| formula | case | functional | remark | result |
|---|---|---|---|---|
| gaseous RuH(CO) | name: carbonylhydridoruthenium | r2SCAN-D4//ωB97X-D3(BJ) | not checked against measurements; a ground state's spin is unsure; this method's vertical and adiabatic electronic energies are in an impossible order, so at least one is poor | adiabatic electron affinity 0.68 eV |
| gaseous Fe(acac) | name: (acetylacetonato)iron | r2SCAN-D4//ωB97X-D3(BJ) | a ground state's spin is unsure; this method's vertical and adiabatic electronic energies are in an impossible order, so at least one is poor | adiabatic electron affinity 0.72 eV |
| gaseous Mo(CO)6 | name: hexacarbonylmolybdenum | ωB97M-V//ωB97X-D3(BJ) | - | adiabatic electron affinity 0.30 eV |
| gaseous MoCl2(NCMe)2 | name: bis(acetonitrile)dichloromolybdenum | r2SCAN-D4//ωB97X-D3(BJ) | not checked against measurements; the ion may have a lower form | adiabatic electron affinity (the anion is rearranged) 2.10 eV |
| gaseous Ta(O)H | name: hydridooxotantalum | PBE0-D3(BJ)//ωB97X-D3(BJ) | not checked against measurements; a ground state's spin is unsure; lacks much of the ion's spin-orbit lowering | adiabatic electron affinity 1.22 eV |
| gaseous Zr(OMe)4(NCMe) | name: (acetonitrile)tetramethoxozirconium | PBE0-D3(BJ)//ωB97X-D3(BJ) | not checked against measurements; the ion may have a lower form | adiabatic electron affinity (the anion is rearranged) 0.32 eV |
| gaseous SiCpF2 | name: (cyclopentadienyl)difluorosilicon | r2SCAN-D4//ωB97X-D3(BJ) | not checked against measurements | adiabatic electron affinity 2.06 eV; anion vertical detachment energy 2.80 eV |
| gaseous ScH(tBu) | name: (tert-butyl)hydridoscandium | ωB97M-V//ωB97X-D3(BJ) | not checked against measurements; spin-contaminated | adiabatic electron affinity 0.63 eV |
| gaseous W(CO)5(PH3) | name: pentacarbonyl(phosphine)tungsten | ωB97M-V//ωB97X-D3(BJ) | not checked against measurements | adiabatic electron affinity (the anion is in loosely held pieces) 0.54 eV; anion vertical detachment energy (the anion is in loosely held pieces) 2.13 eV |
| gaseous ZrH2 | name: zirconium dihydride | CCSD(T)//ωB97X-D3(BJ) | - | adiabatic electron affinity 0.86 eV |
| gaseous RuO4 | name: ruthenium tetroxide | B2GP-PLYP-D3(BJ)//ωB97X-D3(BJ) | not checked against measurements; this method's vertical and adiabatic electronic energies are in an impossible order, so at least one is poor | adiabatic electron affinity 2.46 eV |
| gaseous Fe(dmbd)(CO)3 | name: tricarbonyl(2,3-dimethylbutadiene)iron | B2GP-PLYP-D3(BJ)//ωB97X-D3(BJ) | not checked against measurements; the double hybrid and the other functionals disagree; spin-contaminated | adiabatic electron affinity (the anion is rearranged) -0.79 eV; anion vertical detachment energy (the anion is rearranged) 1.12 eV |
| gaseous Cr(CO)5(CNMe) | name: pentacarbonyl(methyl isocyanide)chromium | B2GP-PLYP-D3(BJ)//ωB97X-D3(BJ) | not checked against measurements; spin-contaminated | adiabatic electron affinity (the anion is in loosely held pieces) -0.14 eV; anion vertical detachment energy (the anion is in loosely held pieces) 2.42 eV |
| gaseous LaCl2(thf) | name: dichloro(tetrahydrofuran)lanthanum | ωB97M-V//ωB97X-D3(BJ) | not checked against measurements | adiabatic electron affinity (the anion is in loosely held pieces) 0.45 eV |
| gaseous Y(NH2)(NEtMe) | name: amido(ethylmethylamido)yttrium | ωB97M-V//ωB97X-D3(BJ) | not checked against measurements | adiabatic electron affinity 0.73 eV |
| gaseous CuBr2 | name: copper dibromide | B2GP-PLYP-D3(BJ)//ωB97X-D3(BJ) | this method's mean absolute error is over its lab check's limit; the double hybrid and the other functionals disagree | adiabatic electron affinity 4.97 eV |
| gaseous ZrH4 | name: zirconium tetrahydride | CCSD(T)//ωB97X-D3(BJ) | - | adiabatic electron affinity 0.94 eV |
| gaseous ZrF3(NCMe) | name: (acetonitrile)trifluorozirconium | ωB97M-V//ωB97X-D3(BJ) | not checked against measurements | adiabatic electron affinity 2.15 eV |